Computed values

Crystal, Symmetry, Case, Method, Remark, Result
reaction AlH3(N(CH3)3)* → AlH2(N(CH3)3)* + H* on Al-terminated γ-TiAl(110) precovered with 8.8 CH3 per nm², -, 1.37 nm² cell, RPBE//rev-vdW-DF2, the surface itself rearranges; the layer rearranges into a lower form than its reference; it may split as it lands; counts from the reactant's rearranged layer; the search may have missed a lower arrangement of the layer; may include a further rebuilding of the surface; the layer is metastable, "ETS − EIS, with the adsorbed reactant as initial state 0.91 eV"
zirconium solute at the Σ11[1-10](113) symmetrical tilt grain boundary in face-centered cubic aluminum, -, one solute atom per 0.93 nm², PBEsol, only its sign in r2SCAN was checked against measurements; may depend on the cell's size, "Rice-Wang embrittlement energy per solute atom, signed negative for embrittlers and positive for cohesion enhancers, solute not redistributed after cleavage 1.28 eV"
SiO2 on Si0.75Ge0.25(110) strained to Si, -, Si atom (bonded to 3 O at 1.62 to 1.64 Å and 1 Si at 2.41 Å; 1.3 Å from the defect's centre; 2.6 Å into the amorphous SiO2 from the interface) at an O vacancy (charge 0; 3.4 Å into the amorphous SiO2 from the interface) in a stack, PBEsol ΔSCF on HSE06 geometries, atoms' shifts narrowly missed their lab check; one small model of the interface; the frozen core made Si's shifts 12% too large in test molecules, "Si 2p binding energy shift with respect to the same atom without the defect -0.50 eV; initial-state component of the Si 2p CLS vs. the same atom in the defect-free cell -0.10 eV; screening part of the defect-induced Si 2p core-level shift (same atom, with vs. without the defect) -0.40 eV"
amorphous InGaZnO_x (In/Ga/Zn molar ratio 1/4/1), -, "O atom (bonded to 1 In and 2 Ga; 2.77 Å from the defect) at an O vacancy holding one H (charge +1; as H on metal; the missing O was bonded to 1 In, 1 Ga and 1 Zn; nearest metals Ga at 2.1 Å, Zn at 2.1 Å, In at 2.7 Å, Ga at 2.7 Å and Zn at 3.1 Å)", r2SCAN, "not checked against measurements; a learned potential made the glass; without the cell's charged background, about 0.2 eV higher per unit of positive charge; with the core hole its sign may differ", initial-state O 1s core-level binding energy shift relative to the O average in the defect-free film 0.35 eV; initial-state ΔBE(O 1s) vs. the same atom without the defect 0.20 eV
amorphous InGaZnO4 surface with 6.9 OH groups per nm², -, "band of the O-H stretch of weakly hydrogen-bonded OH bonded to two Zn (one mode per cell) at the reacting site before the step O-H* + O-SiH3* → (O)2SiH2* + H2 (earlier: SiH3(NiPr2) binds at O-H and loses NiPr2 as HNiPr2), 1.2 nm² cell", rev-vdW-DF2, "one small patch, and a learned potential made the glass", mean bond length ⟨r⟩ of the stretching bonds 0.983 Å
the reaction CH3OH* → CH3* + OH* on Ru(0001) precovered with 11.8 O per nm², -, 1.02 nm² cell, harmonic transition-state theory on RPBE//rev-vdW-DF2, "the barrier may be too high, as the path starts above the reactants' lowest state", "log10 of the forward rate coefficient in s⁻¹ at 200 °C -11.8; log10 of the forward rate coefficient in s⁻¹ at 300 °C -7.4; log10 of the forward rate coefficient in s⁻¹ at 400 °C -4.3; log10 of the reverse rate coefficient in s⁻¹ per surface site at 300 °C, for unit coverages of the reacting species -2.6; log10 of the reactive sticking coefficient at 300 °C, neglecting site blocking by the layer -24.7"
gaseous MoO2(NMe2), -, name: (dimethylamido)dioxomolybdenum, binary-encounter-Bethe (BEB) theory on G0W0 levels//ωB97X-D3(BJ), not checked against measurements, maximum total EI cross section 16.1 Å²; electron energy at the peak of the ionisation cross section 82 eV
In-Ga-O in the amorphous phase (In:Ga at. ratio 1:5), -, "O atom (of a hydroxyl; neighbours Ga at 1.93 Å (which has 4 O), Ga at 2.03 Å (5 O), In at 2.46 Å (6 O); H at 0.997 Å; 1.0 Å from the defect) at interstitial H (charge +1; as a hydroxyl; nearest metals Ga at 2.5 Å, In at 2.6 Å, Ga at 2.6 Å, Ga at 2.7 Å and In at 2.8 Å)", HSE06 on r²SCAN geometries, such values missed their lab check; a learned potential made the glass, C_Q (e²qQ/h) of ¹⁷O -4.86 MHz; EFG asymmetry parameter η 0.63
otherwise chlorine-saturated 2×1 germanium (001) surface, -, "band of the Ge-Si stretch of SiH3 bonded to Ge (one mode per cell) at the reacting site after the step SiH4(g) → SiH3* + H* (at the two atoms of one dimer (bare Ge and bare Ge)), 2.6 nm² cell", r²SCAN+rVV10, the product may have lower forms, vibrational frequency in the harmonic approximation 341 cm⁻¹; harmonic wavenumber with deuterium substituted for hydrogen 330 cm⁻¹
tetragonal SrTiO3, I4/mcm, "Hg on Ti's site, charge -1, spin 1/2, about C1 symmetry, nucleus: Hg with 6 O at 2.09 to 2.26 Å, part of the defect and with the most spin", PBEsol on HSE06 geometries, this charge is never the stable one; some of the distortion may be the host's own; the isotropic part lacks core polarization, isotropic ¹⁹⁹Hg hyperfine coupling a -637 MHz; anisotropic ¹⁹⁹Hg hyperfine constant b (A∥ = a + 2b) -147 MHz
the reaction SiH3CH3* → SiH2CH3* + H* on Ni/Si-terminated NiSi(111) precovered with 1.9 dmap per nm², -, "1.54 nm² cell, dmap: 1-dimethylamino-2-propoxide", harmonic transition-state theory on rev-vdW-DF2, "this method missed its lab check on clean surfaces' barriers; the layer has a lower arrangement that the search missed; the saddle has no imaginary mode on a rigid slab; the barrier may be too low, as DFT didn't follow the whole path; any barrier to entering the layer is left out", "log10 of the reactive sticking coefficient at 300 °C, neglecting site blocking by the layer -1.4"
"hexagonal MoS2 (2H, P63/mmc) with 6.25% I occupancy of the S site (2.3×10²¹ I atoms/cm³)", -, "bulk layered crystal, periodic array of neutral dopants, at the undoped r2SCAN+rVV10 lattice, no spin-orbit coupling", r²SCAN on r²SCAN+rVV10 geometries, not checked against measurements; its carriers are neither clearly free nor bound, "doping-induced valence band edge shift (aligned at the host cores) 0.010 eV; spectral weight retained by the valence band edge 93 %; atom-projected weight of I at the valence band edge EV 0.4 %; conduction-band shift ΔEc relative to the undoped crystal, aligned at the host cores -0.210 eV; remaining spectral weight at the bottom of the conduction band 86 %; percentage contribution of iodine to the conduction band minimum (CBM) 5.1 %"
bare RuAl(110), -, "N atom (in C11H22HfN3; bonded to 2 C and Hf; one of 2 alike) of reacted HfCp(NMe2)3 (split into C11H22HfN3 (on Al and Ru) and H (on Ru)), coverage 1.00 per nm²", RPBE ΔSCF on r²SCAN+rVV10 geometries, not checked against measurements; other products may be lower; the hole is probably overscreened in this small cell, "core-level N 1s binding-energy shift (relative to N bonded to 2 C and Hf in gaseous HfCp(NMe2)3, a mean over 3 such atoms, after adding the adsorbate-free surface's work function) -0.39 eV"
formation of RhHClF(CO) from RhCl(CO) and HF by gas-phase oxidative addition, -, -, PW6B95-D3(BJ)//ωB97X-D3(BJ), the same calculation in ωB97M-V missed its lab check on transition metals' reaction enthalpies, enthalpy of reaction at 298 K -7.8 kJ/mol
ordered Hf0.5Zr0.5O2, "Pc, no. 7", "tantalum-for-hafnium substitution (TaHf), net spin 0 μB at charge -3 and 1 μB at charge -4", r2SCAN, one charge would lose its carrier to a band; such values missed their lab check, "ΔE_rel at q = -3, initial geometry q = -4 1.10 eV; Huang–Rhys factor for lattice relaxation after the charge-state change -4 → -3, evaluated in charge state -3 52; effective vibrational quantum ħΩ at charge -3 along the generalized coordinate Q between charge states -3 and -4 17 meV; effective vibrational quantum ħΩ at charge -4 along the generalized coordinate Q between charge states -3 and -4 12 meV"
bare β-Si3N4(0001), -, "surface Si atom (bonded to 3 N, and to C of the adsorbate; 0.2 Å below the adsorbate-free surface's top heavy atom; one of 2 alike) beside reacted AlMe2(OiPr) (split into Al (on N), 2 × CH3 (on Si) and C3H7O (on Si)), coverage 0.67 per nm²", PBEsol ΔSCF on r²SCAN+rVV10 geometries, "its lab check passed, but had no case like this; the surface is metastable, as it has a lower form; other products may be lower", BE(Si 2p3/2) relative to E_vac of the surface prior to adsorption (single-line experimental calibration) 106.86 eV; Si 2p3/2 binding energy shift relative to the substrate peak 0.14 eV
the aqueous cleavage of the Hf-O bond of Hf(OH)3-OSi(OH)3 (a cluster model of a silicate of Hf) by acid hydrolysis with H3O⁺, -, "3 further explicit waters, etchant at 1 mol/L, hydrolysis", ωB97M-V/SMD//B3LYP-D4, "this method missed its lab check; includes the metal's uptake of water; the metal may hold too few waters; forms with a further bridge, which can be much lower, were left out", electronic energy of the Hf–O bond-breaking TS with respect to the isolated reactants -110.2 kJ/mol
O4SiZr, "I4_1/amd, no. 141", "oxygen–silicon divacancy (VO–VSi), charge -1, spin 1/2, about C1 symmetry, nucleus: O with 2 Zr at 1.92 to 2.00 Å, 2.6 Å from the atom with the most spin", r²SCAN on HSE06 geometries, this charge is never the stable one, ¹⁷O quadrupole coupling constant 1.68 MHz; Voronoi atomic spin population ρ 0.027 electrons
substitutional Ir impurity at a lattice site 4.3 Å beneath the (111) surface of Rh, -, -, r²SCAN+rVV10 on rescaled rev-vdW-DF2 geometries, the same calculation in rev-vdW-DF2 missed its lab check on pure metals; the slab may have a lower magnetic state, energy to replace one rhodium atom with iridium using the elemental solids as reservoirs -0.08 eV
3C-CSi, -, "phosphorus–hydrogen complex (P_Si–H_i), 3C polytype, charge +1, spin 1/2, about C3v symmetry, nucleus: C with 4 Si at 1.86 to 1.89 Å, 4.37 Å from the atom with the most spin, mean of 3 alike", DD-PBE0 on HSE06 geometries, this charge is never the stable one, ¹³C Fermi contact term a 23.1 MHz; dipolar ¹³C hyperfine coupling constant T (A∥ = a_iso + 2T) 1.63 MHz; Voronoi atomic spin population ρ 0.018 electrons
clean Si(001)-2×1, -, "band of the P-H stretch of PH2 bonded to Si (2 modes per cell) at the reacting site after the step PH3(g) → PH2* + H* (at the two atoms of one dimer (bare Si and bare C)), 2.4 nm² cell", r²SCAN+rVV10, not checked against measurements; the product may have lower forms, IR intensity per cell with the field normal to the surface 3.5 km/mol
reaction Al(EtCp)I2* → AlI2* + (EtCp)* on Al-terminated Ni2Al3(10-11), -, -, optB88-vdW//rev-vdW-DF2, "this method puts whole depositions too far uphill; an adsorbate's ring lies on the surface, and has nearly left its metal", reaction energy for separately adsorbed reactants and products -0.28 eV
elementary step Al(CH3)2Cl* → Al(CH3)Cl* + CH3* over the Al termination of Al3Ti(110) in the presence of preadsorbed bromine (8.6 atoms/nm²), -, 1.4 nm² cell, harmonic transition-state theory on rev-vdW-DF2, "this method missed its lab check on clean surfaces' barriers; the surface itself rearranges; the layer rearranges into a lower form than its reference; the layer has a lower arrangement that the search missed; counts from the reactant's rearranged layer; the top may be too high, as its layer is in a higher form than the reactant's; may include a further rebuilding of the surface; a lower path, on which other bonds change too, may exist; only an estimate, as no saddle converged; may be too fast, as any rise to the separated fragments isn't counted", log10 of the forward rate coefficient in s⁻¹ at 200 °C -34.4; log10 of the forward rate coefficient in s⁻¹ at 300 °C -26.4; log10 of the forward rate coefficient in s⁻¹ at 400 °C -20.8
wurtzite GaN, -, "copper-for-gallium substitution (CuGa), charge -2", r2SCAN, "such values missed their lab check, which had only other elements", "initial-state contribution to the Ga 2p XPS binding-energy shift from the pristine crystal, averaged over 5 atoms 3.1 Å from the defect centre -0.93 eV; initial-state contribution to the Ga 2p XPS binding-energy shift from the pristine crystal, averaged over 6 atoms 3.2 Å from the defect centre -0.94 eV"